{"formula": "ordered Sn1.5Ge0.5SiN4", "sg": "Pm, #6", "case": "-1% [001] uniaxial strain", "xc": "DFT (PBE)", "V/N [Å³/atom]": 13.8}
{"formula": "ZnCdCu2F8", "sg": "I422", "xc": "PBE+U", "highest spin moment of any atom [μB]": 0.774}
{"formula": "L21 ZnNi2Ge", "xc": "DFT (PBEsol)", "elastic constant C44 [GPa]": 83.51, "isotropic Poisson ratio (VRH)": 0.393}
{"formula": "bismuth tantalum oxide (BiTaO4)", "sg": "Cmmm, #65", "case": "starting from the P2/m structure", "xc": "DFT (PBEsol)", "ΔE (vs. Cmmm phase) [meV per atom]": 0.00}
{"formula": "GaAl3O6", "sg": "R3", "xc": "DFT-LDA", "wavenumber of the lowest-lying optical phonon at the Brillouin zone centre (negative if imaginary) [cm^-1]": 222.9}
{"formula": "titanium niobium nitride (TiNbN2)", "sg": "P4/mmm, #123", "xc": "DFT (PBE)", "remark": "doubtful", "Fermi velocity averaged over the Fermi surface [10⁵ m/s]": 7.607}
{"formula": "Ti4CN3", "sg": "Cmmm, #65", "xc": "r2SCAN meta-GGA", "V/N [Å³/atom]": 9.7}
{"formula": "TiSi6C7", "sg": "R3m, #160", "case": "+1.5% [0001] uniaxial strain", "xc": "DFT (PBEsol)", "effective mass of electrons [m₀]": 1.19}
{"formula": "β-GaNaO2", "xc": "SevenNet-0+D3(BJ) (machine-learned potential)", "GH [GPa]": 29.78, "E_Hill [GPa]": 78.94, "isotropic Poisson ratio (VRH)": 0.325, "speed of sound (longitudinal, polycrystalline) [km s⁻¹]": 5.437, "transverse acoustic velocity vT in polycrystalline form [km s⁻¹]": 2.766, "Debye temperature (elastic) [K]": 389.5}
{"formula": "titanium vanadium germanide (TiVGe2)", "sg": "Pmm2, #25", "xc": "DFT (PBEsol)", "density of states within about 0.2 eV of the Fermi energy [states/eV per atom]": 0.669, "Fermi velocity averaged over the Fermi surface [10⁵ m/s]": 3.910}
{"formula": "soda niter (NaNO3)", "case": "at 4 gigapascals", "xc": "HSE06@PBE", "calculated electronic band gap [eV]": 5.28}
{"formula": "lutetium scandium nitride (LuSc2N3)", "sg": "P-3m1, #164", "xc": "PET-OMat-S (machine-learned potential)", "enthalpy of formation [eV/atom]": -1.94}